At the GGA-PBEsol level, Hf3Mo2C2N3 in R3m (at 5 GPa) shows a volume of 11 Å³/atom.

According to r²SCAN, Rb2HgF6 in Fm-3m (+1.6% uniaxial strain along [001]) (remark: doubtful: the average over energy may be far from the value at the Fermi level itself, and can even change the other way) has a density of states within about 0.2 eV of the Fermi level of 0.952 states/eV per atom.

At the GGA-PBEsol level, Rb4HfO4 in I-42m shows a volume of 29 Å³/atom.

At the EAM (force field) level, Fe3Co3Ni4 in P3m1 (remark: without LO-TO splitting) shows a top optical phonon of 305 cm-1.

According to GGA-PBEsol, Ca2ScRuO6 in C2/m has a density of states within about 0.2 eV of the Fermi level of 0.175 states/eV per atom, a spin polarisation near the Fermi level of 40.62 % and a largest spin moment on one atom of 1.875 μB.

At the GGA-PBEsol level, Ni1 Pr1 Si1 in P4/nmm shows a volume of 18 Å³/atom.

According to GGA-PBEsol, Ag1 F5 Mg2 in Cmcm has a static permittivity of 6.

At the MACE-MPA-0 (machine-learned potential) level, Co7 Cr3 in C2/m shows a shear modulus (Hill average) of 116.1 GPa, a Young's modulus (Hill average) of 291.9 GPa, a Poisson's ratio (Hill average) of 0.258, a longitudinal speed of sound in a polycrystal of 6.391 km/s, a transverse speed of sound in a polycrystal of 3.653 km/s and an elastic Debye temperature of 545.8 K.

At the HSE level, Zr2AlC MAX phase in P63/mmc shows a calculated band gap of 0.0 eV.

At the r²SCAN level, As1 Bi2 Ga5 Sb2 in I-4m2 shows a density of 6.256 g/cm³, a mean distance to the nearest neighbour of 2.634 Å, a lattice constant a of 4.333 Å, a lattice constant c of 30.68 Å and a mean distance from the Bi site to its 4 nearest neighbours of 2.710 Å.

According to BLYP, TaNbV2O6 in R3 (spins ferromagnetic) has a density of states within about 0.2 eV of the Fermi level of 0.324 states/eV per atom, a spin polarisation near the Fermi level of -40.39 % and a largest spin moment on one atom of 2.045 μB.

At the GGA-PBEsol level, Ag2 Si1 Te3 in Cm shows a density of states within about 0.4 eV of the Fermi level of 0.396 states/eV per atom.

According to r²SCAN, Cd2 Se3 Sn2 Te1 in C2/m has a volume of 26 Å³/atom.

According to AM05, Al1 Li1 Se2 in I-42d has a shear modulus (Hill average) of 17.00 GPa, a Young's modulus (Hill average) of 44.26 GPa, an elastic constant C11 of 53.80 GPa, an elastic constant C12 of 23.71 GPa and an elastic constant C13 of 32.80 GPa.

According to PET-OMat-S (machine-learned potential), Al5 Ni2 Pt2 Ru1 in P4mm has a bulk modulus of 174 GPa.

At the HSE12s level, Mg1 O12 V5 in C2 (+2% uniaxial strain along [100], other dimensions held) shows a net moment of 0.2 μB/atom.